Simulation summary

twinned bicrystal of MnP-type NiSi with hydrogen in the interstices of its (111) twin boundary, 0.88 solute atoms per nm² / LAK + Landauer transport (remark: the same calculation in r2SCAN missed its lab check on pure metals' clean boundaries; may not be converged) / ΔRA relative to the clean boundary 0.030 fΩ m² / Sharvin-corrected specific resistance 1.65 fΩ m² / average reflection probability R 50.1 % / area-normalized Landauer conductance 0.3031 ×10¹⁵ S/m²
reaction Ru(MeCp)2(g) + 12 NH3(g) → Ru(s) + 12 HCN(g) + 19 H2(g) / r2SCAN+rVV10//rev-vdW-DF2 (remark: this method missed its lab check, putting depositions too far uphill) / reaction energy (electronic) 28.59 eV / Gibbs reaction energy at 200 °C, all gases at 1 bar each 12.58 eV / Gibbs reaction energy at 300 °C, all gases at 1 bar each 10.16 eV / Gibbs reaction energy at 400 °C, all gases at 1 bar each 7.69 eV
the gas-phase dissociation Ru(C4H6)(CO)3 → Ru(CO)3 + 1,3-C4H6, ligand: butadiene / r2SCAN-D4//ωB97X-D3(BJ) (remark: not checked against measurements) / 0 K bond dissociation energy 2.75 eV
reaction TiCl$_{3}$I(g) + e⁻ → TiCl$_{3}$⁺(g) + I(g) + 2e⁻ / PBE0-D3(BJ)//ωB97X-D3(BJ) (remark: not checked against measurements) / 0 K thermochemical threshold energy 11.35 eV
aqueous Si-C bond breaking with water as the reactant (Si(OH)$_{3}$-CH$_{2}$SiH$_{3}$ cluster for SiC or SiCO), 3 further explicit waters, in pure water, associative path / LC-ωPBE-D3(BJ)/SMD//B3LYP-D4 (remark: this method missed its lab check) / complexation free energy at 25 °C (reactant complex minus separated reactants) 14.8 kJ/mol / ΔG(separated reactants → intermediate adduct) at 25 °C 110.8 kJ/mol / relative Gibbs energy of TS2 at 25 °C (Si-C cleavage and 2 H transfers, separated reactants = 0) 193.3 kJ/mol / G$_{rel}$ of the product complex (25 °C, reference: infinitely separated reactants) -62.7 kJ/mol
aqueous-phase reaction SiH(GeH$_{3}$)(SiH$_{3}$)-SiH$_{3}$ + HF$_{2}$⁻ (Si–Si cleavage, SiGe cluster model), 3 further explicit waters, etchant at 1 mol/L, an alternative to the lowest path found, direct path with no adduct / r2SCAN-D4/SMD//B3LYP-D4 (remark: this method missed its lab check) / Gibbs energy of activation at 25 °C taken as the largest increase from the reactants or any preceding minimum 132.4 kJ/mol
amorphous oxide with a metal composition of In:Ga:Zn = 5:1:6, O atom (bonded to 2 In, 1 Ga and 1 Zn at 1.93 to 2.20 Å), defect-free, quenched sample 1 / r2SCAN with semicore states (remark: such values missed their lab check; a learned potential made the glass) / ¹⁷O quadrupole coupling C_Q (eQV_zz/h) 1.84 MHz
NbSi2 (P6222), interstitial N / LAK + defect scattering theory (remark: not checked against measurements) / direction-averaged residual resistivity per atomic percent in the dilute limit 49.5 μΩ cm per at.%
methylated amorphous SiO$_{2}$ as a model for SiOCH, with 2.8 Si–CH$_{3}$ nm⁻² and 1.4 OH nm⁻², H2 adsorbed on a full inhibitor layer of CF3COOH (bound by CF3COOH + OH* → C2O2F3* + H2O; 0.7 per nm²), 1.45 nm² cell / r2SCAN+rVV10 (remark: one patch of a glass that a learned potential made; the slab may have a lower form) / nearest-neighbour distance from the molecule's H to surface O 2.89 Å / total Bader charge of the adsorbed molecule 0.00 e
InGaZnO$_{4}$ (amorphous), O atom (bonded to 2 In and 1 Zn at 1.88 to 2.10 Å), defect-free, quenched sample 3 / LAK on r2SCAN geometries (remark: such values missed their lab check; a learned potential made the glass) / ¹⁷O quadrupole coupling C_Q (eQV_zz/h) 4.60 MHz
amorphous phase of TiO$_{2}$, reaction Ti-O + NH3 → Ti-NH2 + H-O of one molecule with one Ti-O bond, at one 1.82 Å bond picked as typical, with the attacked Ti bonded to 5 O, and the leaving O to 2 Ti at an angle of 146° to the bond / PBE0-D3(BJ) on r2SCAN+rVV10 geometries (remark: a learned potential made the glass) / calculated E$_{g}$(Γ) before the molecule arrives 4.96 eV / calculated zone-centre energy gap of the cell before the neighbouring molecule reacts 4.72 eV
V–Pd pair (neutral atoms, isolated), lowest electronic state found, relative to the separate atoms / scalar-relativistic MP2 (remark: not checked against measurements) / interaction energy at a separation of 1.3 Å 22.69 eV / interaction energy at a separation of 1.6 Å 2.294 eV
amorphous Al$_{2}$O$_{3}$ with 7.2 OH/nm², reaction O-H* + Mo(NMe2)4 → O-Mo(NMe2)3* + HNMe2 (Mo(NMe2)4 = tetrakis(dimethylamido)molybdenum) at a full inhibitor layer of (dimethylamino)trimethylsilane (bound by SiMe3(NMe2) + H* → SiC3H9* + C2H7N; 2.7 per nm²), less one molecule per cell,, 1.11 nm² cell, gas at 10 Pa / transition-state theory on rev-vdW-DF2//r2SCAN+rVV10 (remark: not checked against measurements; its electronic state is in doubt; one patch of a glass that a learned potential made; the slab has a lower form; with estimated vibrations) / activation energy for reaction out of the adsorbed state from the Arrhenius equation at 250 °C 1.20 eV / log10 of the forward rate constant from the adsorbed state (s⁻¹) at 250 °C -1.3 / log10 of the backward rate constant (s⁻¹) at 250 °C 6.8 / log10 of the reaction probability per surface collision at 250 °C -13.6
heavily doped GaAs (F-43m) with 3.12% substitution of As by C ([C] = 6.9×10²⁰ cm⁻³), periodic array of neutral dopants, at the undoped r2SCAN lattice, no spin-orbit coupling / TASK on r2SCAN geometries (remark: the same calculation in HSE06 missed its lab check) / calculated energy gap change due to doping, between the band edges of host character -0.213 eV
amorphous Si3N4 with 4.3 NH2 and 4.3 NH per nm², reaction [C2H3O2]* + Hf(NEtMe)4 → NEtMe* + [C2H3O2]Hf(NEtMe)3 (Hf(NEtMe)4 = tetrakis(ethylmethylamido)hafnium) at a full inhibitor layer of acetic acid (bound by AcOH + NH2* → C2H3O2* + NH3; 4.3 per nm²), less one molecule per cell,, 1.16 nm² cell / optB88-vdW//r2SCAN+rVV10 (remark: not checked against measurements; crowded by its periodic images; from a constrained structure, not a true saddle; its edge-sharing tetrahedra may be unusually reactive; one patch of a glass that a learned potential made; the slab has a lower form) / transition-state energy relative to the adsorbed state 2.09 eV
GaN(0001) surface terminated by OH on three quarters of the top Ga and by H$_{2}$O on the remaining quarter, reaction OH* + BuSH → SBu* + H2O (BuSH = butanethiol), 1.05 nm² cell / HSE06-D3(BJ)//r2SCAN+rVV10 (remark: r2SCAN+rVV10 missed its lab check on barriers; a lower path may exist; other bonds change too; the polar slab has an unscreened field; the slab has a lower form) / transition-state energy relative to the adsorbed state 1.10 eV / apparent barrier (transition state vs. separated reactants) 0.43 eV
model 4 of SiO$_{2}$ on polar 4H-SiC surfaces, Si atom (bonded to 4 C at 1.80 to 1.92 Å; 1.8 Å from the defect's centre; 1.3 Å into the 4H-SiC from the interface at the C face (000-1) of 4H-SiC) at a C dangling bond (backed by three Si) (charge -1; 0.8 Å into the 4H-SiC from the interface at the C face (000-1) of 4H-SiC) in a stack / HSE06 ΔSCF (remark: atoms' shifts narrowly missed their lab check; one small model of the interface; the frozen core made Si's shifts 12% too large in test molecules) / Si 2p BE shift vs. the same atom without the defect -0.98 eV
hcp Ru(0001) (bottom) / RuSi(110) in the CsCl structure (top), listed from the bottom up, matched at 15:8 surface cells, strained by up to 0.8%, close-packed rows parallel / r2SCAN + Landauer transport (remark: this method missed its lab check on sharp joins of pure metals; an idealized interface) / Sharvin-corrected specific resistance 4.61 fΩ m² / average electron reflection coefficient, incident from the bottom Ru 90.2 % / ⟨R⟩ from the top RuSi side 60.7 % / area-normalized Landauer conductance 0.1636 ×10¹⁵ S/m²
gas-phase dissociation Rh(hfac)(cod) → Rh(hfac) + cod, cod: 1,5-cyclooctadiene, hfac: hexafluoroacetylacetonato / PBE0-D3(BJ)//ωB97X-D3(BJ) (remark: not checked against measurements; a ground state's spin is unsure) / 0 K bond dissociation energy 3.83 eV
gaseous IF, name: iodine monofluoride / r2SCAN-D4//ωB97X-D3(BJ) (remark: not checked against measurements) / IP_vert 10.35 eV / adiabatic ionisation energy 10.34 eV / vertical electron affinity 1.35 eV / adiabatic electron affinity 2.35 eV / VDE (anion) 3.29 eV
tetragonal (P42/nmc) Hf0.5Zr0.5O2 with Ga on 3.12% of the cation sites and Ta on 3.12% of the cation sites, stress-free, one quasi-random Hf15Zr15GaTaO64 cell / DFT-PBEsol (remark: not checked against measurements) / ⟨ε$_{∞}$⟩ 5.37
atomic hydrogen on the Si-terminated (011) face of IrSi (axes b < a < c), 1.57 nm² cell / rev-vdW-DF2 (remark: not checked against measurements; lies above a mixture of thinner and denser layers in rev-vdW-DF2) / adlayer formation energy per adsorbate at 2.5/nm², with gas-phase H$_{2}$ as the reference state -0.44 eV
acac adsorbed on Si-terminated PtSi(011) (axes b < a < c), acac: acetylacetonate / r2SCAN+rVV10//rev-vdW-DF2 (remark: the same calculation in rev-vdW-DF2 missed its lab check) / E$_{form}$ (ref. CH$_{4}$(g), H$_{2}$O(g), H$_{2}$(g)) 3.69 eV
ferroelectric LiTaO3 (R3c), interstitial Ti / DFT-HSE06 / nearest-neighbor Ti-O distance (charge state +2) 1.99 Å